Calculated properties

Formula  Space group  Method  Energy offset between the first and second valence bands [eV]
Na2BiPaO6  R3, rhombohedral  r2SCAN meta-GGA  0.23
ScAlN2  Pmc21  r2SCAN meta-GGA  0.33